Calculations on cubic AlFeNbMg (F-43m) (on the lattice of MgNbRuAl) with DFT-PBEsol yield a net magnetization of 0.00 μ_B/atom.

With PBEsol+U, we obtain for rhombohedral SnMnTl4F12 (R-3m) (at 6 GPa) a net magnetization of 0.17 μ_B/atom.

With DFT-PBEsol, we obtain for FeCoPd4Ni10 (C2/m) (+1% uniaxial strain along [010], other dimensions held) a net magnetization of 0.74 μ_B/atom.

With DFT-PBEsol, we obtain for tetragonal Co2FeIr12 (I4/m) a net magnetization of 0.34 μ_B/atom.

With BEEF-vdW, we obtain for MnFe2Pt2Ni5 (P4/mmm) a net magnetization of 1.26 μ_B/atom.

With hybrid DFT (HSE06), we obtain for rhombohedral ZrMnO3 (R3c) (+1.5% biaxial strain in the (0001) plane, other dimensions held) a net magnetization of 0.00 μ_B/atom.

Calculations on cubic CuCoIrTi (F-43m) with PBEsol+SOC yield a net magnetization of 0.12 μ_B/atom.

With DFT-PBEsol, we obtain for tetragonal Ni3CoY2Si4 (P-4m2) (+1.5% biaxial strain in the (100) plane) a net magnetization of 0.05 μ_B/atom.

With DFT-PBEsol, we obtain for tetragonal SnAlFe (I4mm) (+0.75% biaxial strain in the (001) plane) a net magnetization of 0.33 μ_B/atom.

Calculations on monoclinic VTiMnO4 (Cm) (-0.8% biaxial strain in the (010) plane) with DFT (r2SCAN) yield a net magnetization of 0.37 μ_B/atom.

Calculations on trigonal rhenium hexachloride (P-31m) with rev-vdW-DF2 yield a net magnetization of 0.14 μ_B/atom.

Calculations on rhombohedral RuLaBa2O6 (R-3) (-0.8% uniaxial strain along [1-100]) with TASK yield a net magnetization of 0.30 μ_B/atom.

Calculations on D03 triiron silicide (-1.2% uniaxial strain along [001]) with DFT-PBEsol yield a net magnetization of 1.17 μ_B/atom. As measured, unstrained Fe3Si (D0_3, Fm-3m) has a saturation moment per atom of 1.27 μB (6.5 K, bulk, prepared at 800 C).

With LDA (VWN), we obtain for cubic GaCo3 (Fm-3m) a net magnetization of 0.97 μ_B/atom.

With hybrid DFT (HSE06), we obtain for monoclinic RuLu2LiO6 (C2/m) (on the lattice of LiLa2RuO6) a net magnetization of 0.30 μ_B/atom.

Calculations on tetragonal NiCo3Ru3 (I4mm) with DFT-PBEsol (remark: doubtful) yield a net magnetization of 0.51 μ_B/atom.